Simulation summary

CsInO2 (P63/mmc) / DFT-r2SCAN / net spin moment 0.00 μ_B/atom
CsSrI3 (Cmcm) / r2SCAN+rVV10 / net spin moment 0.00 μ_B/atom
spinel CdGa2O4 (Fd-3m) / DFT-r2SCAN / net spin moment 0.00 μ_B/atom
LuFe6Sn6 (P6/mmm) / DFT-r2SCAN / net spin moment 0.00 μ_B/atom